DFT results

| formula | space group | method | remark | ΔE_mix vs. P63mc AlN and P63mc AlAs [meV atom⁻¹] |
|---|---|---|---|---|
| Al6AsN5 | P31m | LDA | doubtful: it includes the strain energy of another functional's geometry | 163.2 |